| formula | symmetry | system | theory | remark | result |
|---|---|---|---|---|---|
| o-hafnium(IV) oxide | Pca2₁ | diffusion of interstitial chromium, path: the lowest for long-range travel along one line, charge 0 | HSE06 hybrid DFT | a change of spin could lower the barrier; not checked against measurements | migration energy barrier 2.25 eV; pressure derivative of the migration barrier, dE_m/dP 7.0 Å^3 |
| diffusion of the interstitial F along the (011) twin boundary in MnP-type NiSi | - | - | r2SCAN meta-GGA | not checked against measurements; some host atoms leave their sites in the lowest form | migration barrier along [100] 0.86 eV; migration barrier along [011̄] 0.71 eV |
| diffusion of the interstitial C along the coincidence interface of C54 TiSi2(001) with Ti-terminated TiN(111) | - | surface meshes matched 7:19, azimuthal rotation 4.2°, epitaxial strains in TiN of -3.1% and -3.6%, Miller indices for a < b < c | r2SCAN meta-GGA | this method missed its lab check; an idealized interface; the host has moments that may be an artifact; not relaxed in its magnetic state; the interface was relaxed in a higher electronic state | migration barrier along [110] 1.73 eV; migration barrier in the plane, perpendicular to [110] 1.73 eV; lowest-direction migration energy relative to bulk 0.75 eV; migration barrier in the easiest direction minus the bulk's, plus the segregation energy -1.71 eV |
| tantalum(III) nitride (TaN) | P6̄2m | diffusion of interstitial cadmium | r2SCAN meta-GGA | not checked against measurements | migration energy along [001] 2.64 eV; activation energy for migration in three dimensions 2.88 eV; E_int − E_min, with E_int for the true interstitial and E_min for the lowest-energy form, on a host site 0.14 eV; diffusion barrier between interstitial sites, excluding paths that rest on a host atom's site 2.50 eV |
| Al₃Ni₂ | P3̄m1 | iridium diffusion by exchange with a vacancy, on the Ni sublattice, in a pair with one Ni vacancy | r2SCAN meta-GGA | not checked against measurements; activation energies built on it missed their lab check | Em in the (001) plane 3.20 eV; Em (3D), upper bound 3.30 eV; E_saddle,max (solute hops) − E_min (solute–vacancy pair) 3.20 eV |
| NiSi2 | Fm-3m | Sb migration by the vacancy mechanism, on Si's site, paired with a vacancy of Si | RPBE on r2SCAN geometries | not checked against measurements; an upper bound; activation energies built on it missed their lab check | activation energy for migration in three dimensions 1.37 eV; E_saddle,max (solute hops) − E_min (solute–vacancy pair) 0.92 eV |
| zirconium(IV) carbide (ZrC) | Fm3̄m | diffusion of interstitial molybdenum | optB86b-vdW on r2SCAN geometries | not checked against measurements | activation energy for migration in three dimensions 0.71 eV; solution energy at the highest saddle point, relative to bulk Mo 9.32 eV |
| IrSi | Pnma | Mg migration by the vacancy mechanism, on Si's site, paired with a vacancy of Si, axes b < a < c | optB86b-vdW on r2SCAN geometries | not checked against measurements; an upper bound; activation energies built on it missed their lab check | migration energy along [010] 1.25 eV; Em (3D), upper bound 1.92 eV; E_saddle,max (solute hops) − E_min (solute–vacancy pair) 0.27 eV |